Simulation summary

Rb3KH4 in Pm-3m was studied in HSE06 hybrid DFT, where its electron effective mass equals 0.51 electron masses.

WZn2MgN4 in I-42m was studied in DFT (PBEsol), where its elastic constant C33 equals 190.3 GPa, its elastic constant C44 equals 80.51 GPa, its Poisson's ratio (Hill average) equals 0.318, its longitudinal speed of sound in a polycrystal equals 5.918 km/s, its transverse speed of sound in a polycrystal equals 3.060 km/s and its elastic Debye temperature equals 442.1 K.